Computed values

formula; symmetry; case; functional; cell volume per atom [Å^3/atom]
HfTiSnSiO8; I-4m2; at a pressure of 4 GPa; SevenNet-0 (machine-learned potential); 11.4
MnFe2Al; R-3m; -1% biaxial strain in the (11-20) plane; SevenNet-l3i5+D3(BJ) (machine-learned potential); 11.0
Sn2HgN2; P4mm; -; DFT-PBEsol; 19.7
CdSnO2; P4/nmm; at a pressure of 0.5 GPa; optB88-vdW; 17.2